* beta-USi2 [P6/mmm], (11-20) surface, 6.0 Å film: SevenNet-0 (machine-learned potential) surface energy 1.19 J/m²
* rock salt SrO: hybrid DFT (HSE06) computed widest gap near the Fermi level 4.767 eV, computed gap between filled and empty levels 4.767 eV; vs experiment: band gap 6.0 eV
* Ta3Nb4Mn [P4/mmm, No. 123]: SevenNet-0 (machine-learned potential) bulk modulus 197 GPa
* Sn4GeS4Se6 [P3m1, No. 156], Bi_Sn defect (site 2 of 4), substituted fraction x = 1/12: DFT (LDA) (remark: doubtful: it includes the strain energy of another functional's geometry) substitution energy 0.99 eV
* cubic perovskite SrFeO3 [Pm-3m, No. 221], Nb_Sr defect, substituted fraction x = 1/8: DFT-PBEsol (remark: doubtful) spin polarisation near the Fermi level -40.69 %
* Zr5AlSb3 [P63/mcm, No. 193], Si_Al defect, substituted fraction x = 1/4: hybrid DFT (HSE06) density of states within about 0.4 eV of the Fermi level 0.355 states/eV per atom
* Ni5Cu3In4 [P2/m, No. 10], Al_In defect (next to 3 Cu and 7 Ni), substituted fraction x = 1/8: r²SCAN+rVV10 substitution energy -1.07 eV
* TlPO3 [P21/c, No. 14], (001) face, 6.0 Å thick film: DFT-PBEsol ionization energy 6.80 eV
* ZrV2WN2 [Pmma, No. 51]: DFT (r2SCAN) density of states within about 0.4 eV of the Fermi level 0.479 states/eV per atom
* ZnS2C2O6F6 [R-3, No. 148], atomically thin sheet, 1 layer thick: HSE06+D3 computed band gap 8.12 eV
* Ta6NbVC4 [P3m1], neutral C vacancy (site 2 of 4), 48-atom cell: hybrid DFT (HSE06) (remark: doubtful: the moment doesn't fit the electron count, so bands are partly filled on this k-mesh) computed gap between filled and empty levels 0.000 eV, net spin moment of the cell 3.5 μB, largest spin moment on one atom 1.040 μB
* Y2MgZn23 [Cm]: vdW-DF density of states within about 0.4 eV of the Fermi level 0.228 states/eV per atom
* LaRuSbO6 [P312]: DFT-PBEsol bulk modulus 143 GPa
* Mn5B3 [Fmmm, No. 69], V_B× defect (10-fold site), 32-atom supercell, Mn-rich conditions: DFT (r2SCAN) formation energy 1.90 eV
* ZrSn2S6 [P-31m], sheet, 3 layers: rVV10 electron effective mass 0.43 electron masses
* HoAu2 [I4/mmm], (100) surface, 3.7 Å film: DFT (r2SCAN) work function 4.06 eV